When a pair made of Be in an interstitial position and B at the Ga position (Be(i)–B(Ga)) in GaN (charge +2, atom: Be with 4 N at 1.64 to 1.86 Å, 1 B at 1.89 Å and 3 Ga at 2.30 to 2.46 Å, part of the defect) is calculated with PBEsol ΔSCF on r2SCAN geometries (remark: such values missed their lab check, which had only other elements), the Be 1s BE shift referenced to the beryllium-on-gallium defect with charge -1 is 2.27 eV.